Calculated properties

- HfMoO4(110) surface (I4_1/amd, #141), 3.5 Å thick layer: r²SCAN+D3(BJ)-ATM highest spin magnetic moment among all atomic sites 1.244 μ_B
- CuGa2AsTe2(100) surface (I-4m2, #119), 10.4 Å thick layer: HSE12s calculated smallest direct gap 0.478 eV
- Mg3Y2LuIr2Au (Amm2, #38): r²SCAN-L density of states N(E) averaged over approximately EF ± 0.4 eV 0.600 states/eV per atom
- La6GeTe5(010) surface (C2/m, #12), 13.5 Å thick layer: DFT-PBEsol surface energy σ 0.7 J/m^2
- Hf6CoPt (Pm-3, #200): MACE-MPA-0 (machine-learned potential) mixing enthalpy with respect to Pm-3n Hf3Pt and Pm-3n Hf3Co -10.30 meV atom⁻¹
- Hf2TiSnS8 (C2/m, #12), two-dimensional crystal, 1 ML: optB88-vdW formation energy -1.3 eV atom⁻¹
- Rh2AgSn2 (P4/mbm), (101) surface, 11.4 Å film: DFT-HSE06 density of states N(E) averaged over approximately EF ± 0.2 eV 0.297 states/eV per atom
- Ti3Cu2Al4 (C2/m), (001) surface, 13.5 Å film: DFT-r2SCAN density of states N(E) averaged over approximately EF ± 0.2 eV 0.516 states/eV per atom
- AgInSnTe4 (I-4), Nb substituting for Sn, 1 in 5: DFT-PBEsol substitution energy 0.9 eV
- ordered Fe6GaSi0.5Ge0.5 (I4/mmm, #139): PBEsol+DMFT highest long-lived on-site d-electron moment in the paramagnetic (PM) phase 2.354 μ_B, maximum short-time (τ = 0) d-shell moment 2.623 μ_B
- YbCeSe3(100) surface (Cmcm, #63), 8.0 Å thick layer: DFT-HSE06 (remark: doubtful: it includes the strain energy of another functional's geometry) surface energy σ 0.7 J/m^2
- Fr2WOCl5(100) surface (I4mm, #107), 14.3 Å thick layer: DFT-PBEsol (remark: doubtful: the cell isn't fully relaxed) surface energy σ 0.1 J/m^2